[vdW-DF2] Si2GeO6 (space group C2, #5), -3% equibiaxial strain in (001): atomic volume = 13 Å³/atom
[PET-OMat-S (machine-learned potential)] Li2VCo3O8 (space group R3m): elastic stiffness coefficient c44 = 61.58 GPa, νH = 0.271, longitudinal wave speed cL in a polycrystal = 6.835 km/s, transverse acoustic velocity vT in polycrystalline form = 3.831 km/s, θD^el = 599.9 K
[DFT (PBE)] GdPtHgCd (space group F-43m, #216), under uniaxial strain of +2.4% in the [111] direction, other dimensions fixed: average distance from each atom to its closest neighbor = 3.048 Å, shortest Pt nearest-neighbour distance = 3.033 Å, distance from Pt to its farthest first-shell neighbor = 3.197 Å
[r2SCAN meta-GGA] Zn3S2Se (space group P3m1, #156): harmonic mean of the directional hole effective masses = 0.428 m_e
[r2SCAN+D3(BJ)] ordered TaWSe3.5Te0.5 (space group P1, #1), +0.8% axial strain in the [001] direction: crystal density = 8.855 g/cm³
[DFT (PBEsol)] Cs3PtO2 (space group P42/mnm) (remark: doubtful: it includes the strain energy of another functional's geometry): E_form = -0.9 eV per atom
[DFT-LDA] Al3BN4 (space group P3m1, #156), under 4 GPa pressure: atomic volume = 9 Å³/atom
[DFT (PBE)] ordered In0.2Ga0.4Al0.4Sb (space group R3m, #160): E_form = -0.1 eV per atom
[DFT (PBE)] ordered Ge0.5Si2.5N4 (space group I-4, #82), -1.5% equibiaxial strain in (001): length of lattice vector a = 6.438 Å, lattice parameter c = 6.691 Å, crystal density = 3.893 g/cm³, average distance from each atom to its closest neighbor = 1.749 Å, shortest N nearest-neighbour distance = 1.731 Å, distance from N to its farthest first-shell neighbor = 1.840 Å
[HSE06 hybrid DFT] CdSiP2 (space group P3m1, #156): calculated bandgap energy = 0.0 eV; vs measured: CdSiP2 (chalcopyrite, I-42d): band gap 2.2 eV (0 K)
[PET-OMat-S+D3(BJ) (machine-learned potential)] ordered Ta0.5Nb0.5P (space group Pc, #7), -2% equibiaxial strain in (001): energy relative to the unstrained structure = 15.56 meV per atom, average in-plane stress (tensile positive) = -8.194 GPa
[r2SCAN meta-GGA] NbMoS3Se (space group P3m1, #156): average DOS within approximately ±0.2 eV of the Fermi level = 0.437 states/eV per atom